Simulation summary

r2SCAN + spin-orbit coupling predicts that holes in BiCdS2Br (C2/m, No. 12) has a Seebeck coefficient at 300 K (doping 1e+18 per cm³) of 572 μV/K, a Seebeck coefficient at 300 K (doping 1e+19 per cm³) of 378 μV/K, a Seebeck coefficient at 300 K (doping 1e+20 per cm³) of 215 μV/K and a Seebeck coefficient at 300 K (doping 1e+21 per cm³) of 93 μV/K.
r²SCAN predicts that BaAl2(P2O7)2 (P-1) has an electronic permittivity of 2.53, an ionic permittivity of 4.07, a refractive index of 1.59, a birefringence of 0.032, a reflectance below the gap of 0.052 and an electronic polarisability of 21.5 Å³ per formula unit.
r²SCAN predicts that Cr2NiB2 (Immm, No. 71) has a vibrational free energy (50 K) of 71 meV/atom, a vibrational free energy (100 K) of 70 meV/atom, a vibrational free energy (200 K) of 64 meV/atom, a vibrational free energy (298 K) of 50 meV/atom, a vibrational free energy (600 K) of -27 meV/atom and a vibrational free energy (1000 K) of -184 meV/atom.
HSE06 + spin-orbit coupling predicts that electron carriers in Ca2ZrO4 (Pbam, No. 55) has a highest power factor over relaxation time (with a coefficient of at least 100 microvolt per K, 300 K) of 5.3 ×10¹⁰ W/(m K² s).
r2SCAN + spin-orbit coupling predicts that CuNbO3 (C2/m) (remark: The undoped crystal's own electrons and holes change the coefficient by 10 μV/K or more up to 10¹⁹ per cm³ at 900 K, and the second set's often at heavier doping and lower temperature too. Those values, of which some even have their sign reversed, hang on the gap, and on giving electrons and holes the same relaxation time. r2SCAN usually makes a gap too narrow. HSE06 gives these bands a gap of 2.19 eV; The holes are so heavy that they may hop rather than move in bands, which the calculation assumes) has a undoped Seebeck coefficient with scattering by density of states (600 K) of -862 μV/K and a undoped Seebeck coefficient with scattering by density of states (900 K) of -562 μV/K.
r²SCAN predicts that Y2Cu2O2TeSe (P4mm, No. 99) has a largest Pockels coefficient of 1.42 pm/V, a largest n3r of 24.8 pm/V and a largest n3r over the permittivity along the field of 1.64 pm/V.
r2SCAN+rVV10 predicts that HgCdTeSe (R3m, No. 160) has an energy of formation of -0.40 eV per atom.
r2SCAN+U gives Cr2P4O13 (P21/c) a mean on site force constant (Cr) of 379 N/m, a mean on site force constant (P) of 1025 N/m and a mean on site force constant (O) of 400 N/m.
r2SCAN+U gives BaMoF6 (P-1, No. 2) an energy of formation of -3.37 eV per atom.
r2SCAN + spin-orbit coupling predicts that holes in orthorhombic MgSiN2 (Pna2_1, No. 33) has a highest power factor over relaxation time (300 K) of 16 ×10¹⁰ W/(m K² s), a highest power factor over relaxation time (600 K) of 38 ×10¹⁰ W/(m K² s) and a highest power factor over relaxation time (900 K) of 50 ×10¹⁰ W/(m K² s).
r²SCAN gives Cs2AuH5 (I4mm, No. 107) a rms displacement along one axis at 298 K (Cs) of 0.188 Å, a rms displacement along one axis at 298 K (Au) of 0.168 Å and a rms displacement along one axis at 298 K (H) of 0.235 Å.
r2SCAN+rVV10 predicts that As2Se2S (R-3m, No. 166) has an energy of formation of -0.11 eV per atom.